DFT results

TlCoCl3 (space group P63/mmc), UUDD spin arrangement; MS-B86bl; magnetic moment: 0.0 μB/atom
NiB2O4 (space group C2/c), moments alternating up-down-up-down; WC; magnetic moment: 0.0 μB/atom
Heusler MnCo2Si (space group Fm-3m); HSE06; magnetic moment: 1.3 μB/atom [expt.: saturation moment per atom = 1.23 μB (L2_1 Heusler)]
Cs2PuO2Br4 (space group C2/m); r²SCAN; magnetic moment: 0.2 μB/atom
Co2In (space group P63/mmc); optB88-vdW; magnetic moment: 0.8 μB/atom
BaFeSbO6 (space group P312), ↑↓↑↓ spin stacking of (10-11) planes; HSE06; magnetic moment: 0.0 μB/atom
La2MnIr4As3 (space group P-4m2); LDA (remark: not the ground state); magnetic moment: 0.2 μB/atom
Ca2VO4 (space group I4/mmm); PBEsol; magnetic moment: 0.1 μB/atom
PtPd2Ni6 (space group C2/m); r²SCAN; magnetic moment: 0.7 μB/atom
TiV3Pb2Ge2 (space group P3m1); r²SCAN+rVV10; magnetic moment: 0.5 μB/atom
CoIrAl (space group F-43m); SOGGA; magnetic moment: 0.7 μB/atom
HfCoNi4 (space group F-43m); r²SCAN; magnetic moment: 0.4 μB/atom
O (space group P41212); PBEsol+D3; magnetic moment: 1.0 μB/atom
MnCo2Ge (space group Fm-3m), -0.8% biaxial strain in the (001) plane; PBEsol; magnetic moment: 1.2 μB/atom [expt.: unstrained MnCo2Ge (Fm-3m): saturation moment per atom = 1.27 μB (magnetisation measurement)]
CoPd2Zn (space group P4mm), under biaxial strain of +1.5% in the (001) plane, other dimensions fixed; r²SCAN; magnetic moment: 0.5 μB/atom
CaMn2Sb2 (space group P-3m1); LDA (remark: not the ground state); magnetic moment: 1.4 μB/atom
Co2Pt4AuPd (space group P4mm); MS1; magnetic moment: 0.7 μB/atom
Sc2FeRuCo4C2 (space group I4/mmm); r²SCAN; magnetic moment: 0.4 μB/atom
K2MnGeF6 (space group R-3), -2% biaxial strain in the (0001) plane; WC; magnetic moment: 0.5 μB/atom
Ba5Cr2V3O14 (space group P1); r²SCAN; magnetic moment: 0.2 μB/atom
BaVI4 (space group P2/m); r²SCAN+D3(BJ)+SOC; magnetic moment: 0.5 μB/atom
CrHgO2 (space group R-3m), spins up-down-up-down; r²SCAN; magnetic moment: 0.0 μB/atom
Mn3Pd3Pt2Ni2 (space group P4mm); r²SCAN; magnetic moment: 1.5 μB/atom
RbOsF6 (space group R-3m); HSE06; magnetic moment: 0.4 μB/atom